Simulation summary

ωB97M-V//ωB97X-D3(BJ) gives the gas-phase release of a singly charged fluorine cation from ReO₂F⁺ to form ReO₂ (remark: not checked against measurements) a dissociation energy at 0 K of 13.20 eV. transition-state theory on r²SCAN+rVV10 gives the reaction BuNH2 → C4H10N* + H* (by N-H scission, with the H going to the surface's N; BuNH2 = butylamine) on pristine TiN(100) (1.16 nm² cell, gas at 10 Pa) (remark: this method missed its lab check on sticking probabilities; the product can fall back, so it assumes a further step that takes 1 s) a log10 of the net rate per site in s⁻¹, ignoring competing reactions (150 °C) of -10.5, a log10 of the net rate per site in s⁻¹, ignoring competing reactions (250 °C) of -10.1, a log10 of the net rate per site in s⁻¹, ignoring competing reactions (350 °C) of -10.6 and a log10 of the net rate per site in s⁻¹, ignoring competing reactions (450 °C) of -11.0. HSE06+D3(BJ)//r²SCAN+rVV10 predicts that a cluster of 2 Ni atoms on Si(111) with each top Si atom bonded to one CH₃ (lowest form found, unreacted with the surface) (remark: the same calculation in r2SCAN+rVV10 missed its lab check; may include a change of the surface itself; an atom lies within the surface) has a binding energy per atom against free atoms (positive if bound) of 2.46 eV. HSE06+D3(BJ) gives a Mo vacancy near the interface of h-BN on monolayer MoS2 (3.1 Å into the monolayer MoS2 from interface 2, at a site bonded to 6 S) (remark: one site in one model; the carrier is trapped on other atoms nearby; not converged with the cell's size; a broken-symmetry spin state; this method missed its lab check) a vertical level above valence band of monolayer MoS2 (charge 0 to -1) of 0.99 eV, a relaxation energy after the vertical transition (charge 0 to -1) of 0.06 eV, a vertical level above valence band of monolayer MoS2 (charge -1 to 0) of 0.88 eV, a relaxation energy after the vertical transition (charge -1 to 0) of 0.05 eV and a mass-weighted displacement ΔQ between the charge states (0/-1) of 1.7 amu^½ Å. RPBE//r²SCAN+rVV10 gives the etch step (*Si)GeF3 + HF(g) → *SiH + GeF4(g) (HF breaking the last Ge-Si back bond; once the site has reacted with 2 F2) on Si0.5Ge0.5(100)-(2×1), with one F on each dimer atom (at a site where one Ge atom starts bonded to F at 1.70, F at 1.74, F at 1.75, Si at 2.38 Å, 1.22 nm² cell) (remark: r2SCAN+rVV10 missed its lab check on barriers; one random arrangement of the alloy) an activation barrier (from the adsorbed state) of 1.93 eV, a transition-state energy (relative to the separated reactants) of 2.03 eV, a reverse barrier (from the adsorbed products) of 2.54 eV and an overall barrier (largest rise from any state to a later one, desorption included) of 2.03 eV. detailed balance with unit sticking on rev-vdW-DF2 predicts that MoCl4 adsorbed on Si-terminated Mo3Si(110) (remark: this method missed its lab check on binding energies) has a log10 of the desorption rate constant in s⁻¹ (200 °C) of -15.5, a log10 of the desorption rate constant in s⁻¹ (300 °C) of -9.6 and a log10 of the desorption rate constant in s⁻¹ (400 °C) of -5.4. optB88-vdW//rev-vdW-DF2 predicts that CH₃OH* + F* → CH₃O* + HF* over Mo(110) at an F precoverage of 10.7 per nm² (1.12 nm² cell) (remark: the same calculation in rev-vdW-DF2 missed its lab check on clean surfaces' barriers; an adsorbed state may be short-lived; the layer has a lower arrangement that the search missed) has a reverse activation barrier from the separately adsorbed products of 0.38 eV. HSE06 on r²SCAN geometries predicts that an O atom (neighbours Ga at 1.86 Å (which has 4 O), Ga at 1.88 Å (5 O), In at 2.14 Å (5 O); 2.71 Å from the defect) at an O vacancy (charge +1; the missing O was bonded to 2 In and 1 Ga; nearest metals Ga at 1.7 Å, In at 2.0 Å, In at 2.3 Å, Ga at 3.4 Å and Ga at 3.4 Å) in indium gallium oxide (amorphous, 1 In per 2 Ga) (remark: not checked against measurements; a learned potential made the glass; this form is never the stable one in HSE06) has an isotropic ¹⁷O hyperfine coupling of -57.8 MHz, a principal ¹⁷O hyperfine value (smallest in size) of -50.2 MHz, a principal ¹⁷O hyperfine value (middle in size) of -50.5 MHz and a principal ¹⁷O hyperfine value (largest in size) of -72.7 MHz. PBE0-D3(BJ) gives the gas-phase reaction Al(CH3CH(CH2)CH3)F2 → Al(CH3CH(CH2)CH3)F + F (remark: not checked against measurements) a reaction enthalpy at 298 K of 632.5 kJ/mol and a reaction entropy at 298 K and 1 bar of 141 J/(mol K). RPBE//r²SCAN+rVV10 gives the reaction Ni* + 2 Cl* + 2 HNMe2(g) → Ni vacancy + Ni(NMe2)2(g) + 2 HCl(g) at a top Ni atom (originally bonded to 5 Cl) on (101̄4)-oriented NiCl₂ surface (1.44 nm² cell) (remark: r2SCAN+rVV10 missed its lab check on which materials etch; its electronic state is in doubt) an overall reaction energy per atom removed of 2.78 eV. r²SCAN+rVV10 predicts that a single W atom on free-standing graphene with a divacancy co-doped by N and O alternating over its 4 rim sites (remark: this method missed its lab check; a lower state that displaces an atom of the sheet isn't counted) has a binding energy (at its deepest site, against the free atom, positive if bound) of 5.66 eV, an energy relative to bulk W (at its deepest site) of 2.70 eV and an energy relative to an adatom on the pristine sheet (at its deepest site) of -5.07 eV. HSE06 ΔSCF on r²SCAN+rVV10 geometries gives a surface Zn atom (bonded to 3 O, and to O of the adsorbate; 1.6 Å below the adsorbate-free surface's top heavy atom) beside intact adsorbed EtOH on bare amorphous InGaZnO4 (coverage 0.86 per nm²) (remark: its lab check passed, but had no case like this; one small patch, and a learned potential made the glass; its calibration, in a metal, may not carry over) a core-level Zn 2p3/2 binding energy (from the vacuum level of the adsorbate-free surface, calibrated to one measured line) of 1027.64 eV. RPBE//rev-vdW-DF2 predicts that surface decomposition of SiCl₃F* to SiCl₂F* + Cl* on the Si termination of NbSi₂(101̄2) has an energy of the transition state relative to the gas-phase reactant of 0.95 eV. rev-vdW-DF2 gives Ru in place of one Si atom 0.4 Å below the Si-terminated ZrSi2(021) surface (axes c < a < b, Ru relaxes off the site) a height of Ru above the clean surface's top atoms of -2.22 Å, a displacement of Ru from the lattice site of 1.81 Å, a distance from Ru to the nearest Si of 2.27 Å, a Bader charge of Ru of -1.67 e and a largest displacement of a host atom of 0.36 Å. harmonic transition-state theory on rev-vdW-DF2 predicts that the CH₃CH(CH₃)NC(CH₃)NC(CH₂)CH₂* + O* → CH₃C(CH₃)NC(CH₃)NC(CH₂)CH₂* + OH* step on the (111) surface of Cu (remark: this method missed its lab check on barriers) has a log10 of the forward rate constant in s⁻¹ (200 °C, per site at unit coverages) of 4.1, a log10 of the forward rate constant in s⁻¹ (300 °C, per site at unit coverages) of 5.7, a log10 of the forward rate constant in s⁻¹ (400 °C, per site at unit coverages) of 6.8 and a log10 of the backward rate constant in s⁻¹ (300 °C, per site at unit coverages) of 4.7. optB88-vdW//rev-vdW-DF2 predicts that CCHNHC(a) → CCHNC(a) + H(a) on the Ni(111) facet (remark: the same calculation in rev-vdW-DF2 missed its lab check) has an activation barrier from the adsorbed reactant of 1.53 eV.